First-principles data

Compound & Symmetry & Case & Method & Calculated bandgap [eV] \\
\hline
BaCaNb2O6 & P4/mmm & +2.25% uniaxial strain along [100] & AM05 & 0.00 \\